{"compound": "loss of one Br atom from adsorbed SiBrCl to the surface, forming SiCl* and Br*, on Si-terminated TiSi2 (C54) (111)", "method": "harmonic transition-state theory on optB88-vdW//rev-vdW-DF2", "remark": "the same calculation in rev-vdW-DF2 missed its lab check on barriers; the saddle has no imaginary mode on a rigid slab; the saddle is mainly another motion than the bond's breaking", "log10 of the forward rate constant in s⁻¹ at 200 °C": 7.4, "log10 of the forward rate constant in s⁻¹ at 300 °C": 8.4, "log10 of the forward rate constant in s⁻¹ at 400 °C": 9.0, "log10 of the reverse reaction rate per site in s⁻¹ at unit coverages and 300 °C": 9.3}
{"compound": "CH3CH2CH2* dissociation to CH3CHCH2* and H* on NiSi(010) with mixed Ni/Si termination (indexed with b < a < c)", "method": "harmonic transition-state theory on RPBE//rev-vdW-DF2", "log10 of the forward rate constant in s⁻¹ at 200 °C": 0.9, "log10 of the forward rate constant in s⁻¹ at 300 °C": 3.1, "log10 of the forward rate constant in s⁻¹ at 400 °C": 4.7, "log10 of the reverse reaction rate per site in s⁻¹ at unit coverages and 300 °C": 0.5}
{"compound": "CH3OH* dissociation into CH3* and OH* on Br-precovered Mo(110) (6.2 Br/nm²)", "system": "1.12 nm² cell", "method": "harmonic transition-state theory on rev-vdW-DF2", "remark": "this method missed its lab check on clean surfaces' barriers; a structure isn't fully relaxed", "log10 of the forward rate constant in s⁻¹ at 200 °C": -0.4, "log10 of the forward rate constant in s⁻¹ at 300 °C": 2.0, "log10 of the forward rate constant in s⁻¹ at 400 °C": 3.8, "log10 of the reverse reaction rate per site in s⁻¹ at unit coverages and 300 °C": -10.6, "log10 of the reactive sticking probability at 300 °C, assuming no blocking by the layer": -7.9}
{"compound": "dissociation of surface-bound cyclo[CH2CH2CH2CH2CH] into cyclo[CH2CH2CH2CHCH]* and H* on Al3Ti(110) terminated by Al", "method": "harmonic transition-state theory on rev-vdW-DF2", "remark": "this method missed its lab check on barriers", "log10 of the forward rate constant in s⁻¹ at 200 °C": 3.5, "log10 of the forward rate constant in s⁻¹ at 300 °C": 5.1, "log10 of the forward rate constant in s⁻¹ at 400 °C": 6.3, "log10 of the reverse reaction rate per site in s⁻¹ at unit coverages and 300 °C": 6.4}